{"formula": "Mg2Zn2Se3S", "sg": "Pc", "xc": "HSE06", "enthalpy of mixing ΔH_mix from the Pna21 end members MgZnS₂ and MgZnSe₂ [meV per atom]": 2.003}